Calculated properties

Crystal; Symmetry; System; Theory; Result; measured
(0001)-oriented beta-N4Si3 surface; P63/m; 5.9 Å film; PET-OMAD-S+D3(BJ) (machine-learned potential); surface energy 3.12 J/m2; N4Si3 (phase not stated): mean surface energy 1.8 J/m² (clean powder surface)
CdF8Mg3; Cmcm; -; DFT-PBEsol; "a 6.359 angstrom; lattice parameter b 13.54 angstrom; c-axis lattice parameter 6.687 angstrom"; -